DFT results

| crystal | case | functional | force on SiH₃ at 9.19 fs (positive back toward the surface) [eV/Å] | force on SiH₃ at 19.71 fs (positive back toward the surface) [eV/Å] | force on SiH₃ at 31.65 fs (positive back toward the surface) [eV/Å] | force on SiH₃ at 44.49 fs (positive back toward the surface) [eV/Å] | force on SiH₃ at 62.03 fs (positive back toward the surface) [eV/Å] | force on SiH₃ at 84.03 fs (positive back toward the surface) [eV/Å] |
|---|---|---|---|---|---|---|---|---|
| Si(110) with one H on every top Si atom and 6.4 per nm² of further H added | recoil ejection of SiH3 from the surface, single trajectory, recoil energy 5.11 eV, whole SiH₃ group kicked along the outward surface normal, 1 Si–Si bond to the surface, group's Si atom 1.36 Å below the topmost atom, 1.25 nm² cell, 0 K | r2SCAN molecular dynamics | 1.71 | 2.01 | 1.84 | 1.64 | 0.97 | 0.55 |